Computed values

The (110) surface of NbCo2Al [P4/mmm] (7.9 Å film) was studied in GGA-PBE, where its average distance from each atom to its closest neighbor equals 2.500 angstrom, its extent of the slab's atomic coordinates along the surface normal equals 6.222 angstrom and its minimum distance between any two atoms equals 2.437 angstrom.